PET-MAD-S 1.6 (machine-learned potential) run on In4AlP2As3 (I-4m2) finished: bulk modulus B = 62 GPa
PET-OMAD-S+D3(BJ) (machine-learned potential) run on LaYGeI2 (R3m) finished: bulk modulus B = 30 GPa
PET-OMat-S (machine-learned potential) run on PtFeCo3Ni3 (C2/m) finished: bulk modulus B = 203 GPa
EAM (force field) run on CoPtNi (P3m1) finished: bulk modulus B = 187 GPa